Calculated properties

Within r2SCAN meta-GGA, Sc2Sb (space group P4/nmm) (remark: the magnetic order is undecided) is found to have a largest atomic moment of 0.32 μB, a magnetisation of 0.07 T, a size of the spin polarisation at Fermi level of 11 % and a lead of parallel spins over the best other order of 2 meV per magnetic atom.
Hg2SbF6 (space group I4/mmm) was studied in r2SCAN+rVV10 (remark: the magnetic order is undecided), where its largest atomic moment equals 0.26 μB, its magnetisation equals 0.07 T, its size of the spin polarisation at Fermi level equals 100 % and its lead of parallel spins over the best other order equals 1 meV per magnetic atom.